DFT results

Within DFT-r2SCAN, a neutral Mo vacancy in Zr3Nb2MoN6 in P-6m2 (48-atom cell) is found to have an average outward breathing displacement of the defect's nearest neighbours of 0.091 Å and a largest host-atom relaxation distance of 0.116 Å.

Within PET-OMat-S (machine-learned potential), a neutral Ta vacancy (site 1 of 3) in Ta6MoC7 in C2/m (42-atom cell, from the pure elements) is found to have an E_f of 3.25 eV.

Zr substituting for Y in YIr2Si2 in Cmme (1 in 6) was studied in DFT-r2SCAN, where its N(E) within ~0.4 eV of EF equals 0.415 states/eV per atom.

Within DFT-PBEsol, a neutral sulfur antisite on the selenium site (S_Se) (site 3 of 3) in Cd5ZnS3Se3 in P3m1, No. 156 (supercell size: 36 atoms, reference: pure elements) is found to have an E_f of -0.21 eV.

Within DFT-r2SCAN, an arsenic-on-sulfur substitution (As_S) (site 2 of 5) in NbW2S5Te in Cm, No. 8 (As doping level: 10%) is found to have a N(E) within ~0.4 eV of EF of 0.444 states/eV per atom.

The neutral tantalum vacancy (V_Ta) (site 1 of 2) in a sheet of Ta2W2MoS10 (supercell size: 30 atoms, reference: pure elements) was studied in DFT-HSE06 (remark: doubtful: it includes the strain energy of another functional's geometry), where its E_f equals 7.21 eV.

TaW3N4 in P-6m2, No. 187 was studied in DFT-PBEsol, where its formation energy equals -0.53 eV/atom.

Within HISS, Ni4Au2Cu3 in C2/m is found to have a theoretical VBM–CBM gap of 0.00 eV.

La2Zn2In in P4/mbm, No. 127 was studied in DFT-PBEsol, where its N(E) within ~0.2 eV of EF equals 0.858 states/eV per atom.

Pb substituting for In in a sheet of InSbSe3 (25% Pb) was studied in HSEsol (remark: doubtful), where its theoretical largest gap near EF equals 0.636 eV, its total magnetization of the cell equals 0.500 μB and its highest spin magnetic moment among all atomic sites equals 0.071 μB.

Within DFT-r2SCAN, the (10-10) face of barium iridate (BaIrO3) in P63mc, No. 186 (film thickness 19.8 Å) is found to have a N(E) within ~0.2 eV of EF of 0.471 states/eV per atom.

An antimony-on-tellurium substitution (Sb_Te) (site 3 of 4) in TiMo3Te8 in Pmm2, No. 25 (substituted fraction x = 1/16) was studied in r²SCAN+rVV10, where its N(E) within ~0.4 eV of EF equals 0.445 states/eV per atom.

Within DFT-PBEsol, a (0 0 1)-oriented Ca2FeN2 surface in C2/m, No. 12 (film thickness 22.5 Å) (remark: not the ground state) is found to have an ionization energy of 1.71 eV.

An iodine-on-chlorine substitution (I_Cl) in Cs2SnCl4Br2 in I4/mmm, No. 139 (substituted fraction x = 1/16) was studied in DFT-r2SCAN (remark: doubtful), where its theoretical largest gap near EF equals 2.598 eV.

Within vdW-DF-C09, a (11-20)-oriented Ba2AuCuAs2 surface in P-6m2, No. 187 (film thickness 4.4 Å) is found to have an ionization energy of 2.85 eV.

a (0 1 0)-oriented PbCd2ZnSe4 surface in Cm, No. 8 (film thickness 4.2 Å) was studied in HSEsol, where its theoretical VBM–CBM gap equals 3.19 eV.